Computed values

Within GGA-PBEsol, a substitutional I impurity at the Te site (next to 1 Cd and 3 Mg) in Cd3Mg3S4Te2 (space group No. 156) (1 in every 8 substituted) (remark: doubtful) is found to have a substitutional energy of 0.20 eV.